Computed values

## trigonal Nb2WCN2 [P3m1, trigonal]
DFT (LDA) results
N(E) within ~0.4 eV of EF: 0.182 states/eV per atom

## PtMo3Se8 [Pmm2]
vdW-DF results
N(E) within ~0.4 eV of EF: 0.363 states/eV per atom